{"compound": "fluorinated monoclinic ZrO2(-111) surface at a F coverage of 18.0 nm⁻²", "system": "reaction Zr* + 4 F* + CO(g) → Zr vacancy + ZrF4(CO)(g) at a top Zr atom (originally bonded to already come out onto the surface, 6.4 Å from its site, and has 6 F), rebuilt surface structure, A_cell = 1.33 nm²", "method": "HSE06-D3(BJ)//r2SCAN+rVV10", "remark": "not checked against measurements; the surface has many rebuilt forms, and lower ones may exist; the surface is metastable, as it has a lower form", "overall reaction energy per atom removed [eV]": 2.16}